DFT results

crystal & symmetry & functional & electronic permittivity by r2SCAN \\
\hline
YBi2ScO8 & C2/c & DFT-r2SCAN & 5.39 \\
cubic Zn$_3$BeSe$_4$ & No. 215 & DFT-r2SCAN & 6.16 \\
HgCd2O3 & R-3m & DFT-r2SCAN & 5.72 \\
trigonal HgHfSe$_2$ & No. 164 & DFT-r2SCAN & 9.60 \\
orthorhombic Bi$_2$Si$_2$O$_7$ & No. 41 & DFT-r2SCAN & 3.71 \\
tetragonal Ti$_2$SnO$_6$ & No. 136 & DFT-r2SCAN & 5.84 \\
hexagonal GaO & No. 187 & DFT-r2SCAN & 4.86 \\
monoclinic HgBeO$_2$ & No. 4 & DFT-r2SCAN & 4.64 \\